Calculated properties

With DFT (PBEsol), we obtain for Hf6Zn7 (R-3m) a lowest zone-center optical phonon frequency (negative if imaginary) of 63.77 cm-1.
With r2SCAN+SOC, we obtain for SrCa2Mg2Ga2 (R-3m, #166) a density of states N(E) averaged over approximately EF ± 0.2 eV of 0.354 states/eV per atom.
With DFT (PBEsol), we obtain for Ni substituting for Pd (10-fold site) in HfPdGa (P-62c) (1 in 12) a density of states N(E) averaged over approximately EF ± 0.4 eV of 0.432 states/eV per atom.
With DFT (PBEsol), we obtain for Y3Co2Zn (P4/mmm, #123) a net spin moment of 0.10 μB per atom.
Calculations on Ti4Ru3Cu (Fmmm, #69) with DFT (PBEsol) yield a formation energy from the elements of -0.55 eV atom⁻¹.
Calculations on Sc2ZrNiCu2Al3 (Amm2, #38) with HSE06 hybrid DFT yield a calculated energy band gap of 0.00 eV.
Calculations on a SrSbO2Cl(010) slab (P2_1/m, #11) (thickness t = 6.2 Å) with HSE06 hybrid DFT yield a calculated energy band gap of 4.52 eV.
Calculations on CaZnO2 (Pnma, #62) with HSE06 hybrid DFT yield a lattice parameter a of 5.604 Å, a b lattice parameter of 3.189 Å, a c-axis length of 10.74 Å, a density of 4.757 g/cm3, a mean nearest-neighbor separation of 2.068 Å and a minimum nearest-neighbour distance of 1.949 Å.